Q: What does PET-OMAD-S+D3(BJ) (machine-learned potential) give for ordered GaSb$_{0.125}$P$_{0.875}$ in F$\bar{4}$3m?
A: The volume per atom is 20.4 Å3/atom.

Q: What does DFT-PBEsol give for MgSn$_{2}$O$_{3}$ in Pmm2?
A: The formation energy per atom is -1.54 eV per atom.

Q: What does DFT-PBEsol give for ZnGeN$_{2}$ in I$\bar{4}$2d (biaxial ε$_{∥}$ = -1%, (001) plane)?
A: The E(ε) − E(0) is 1.924 meV/atom and the average in-plane stress (tensile positive) is -2.390 GPa.

Q: What does DFT-r2SCAN give for Pd3Au in Cmmm?
A: The resistivity ρ at 300 K is 10.2 μΩ·cm.

Task: estimate the PET-OMat-S (machine-learned potential) result for BiInS$_{2}$ in R3m.
Answer: volume per atom 27.7 Å3/atom

Q: What does PET-MAD-S 1.6 (machine-learned potential) give for Mg2SnGeAs4 in I-4 (on the lattice of Cd2SnGeAs4) (remark: without LO-TO splitting)?
A: The highest phonon wavenumber at q = 0 (without LO–TO splitting) is 290 cm⁻¹.

Q: What does GW (G0W0 from HSE06) give for ordered In$_{0.25}$Ga$_{0.25}$Al$_{0.5}$N in C2/m?
A: The calculated electronic band gap is 3.67 eV.

Q: What does DFT-PBEsol give for LiSnNO in R3m?
A: The average electron effective mass is 0.17 m_e.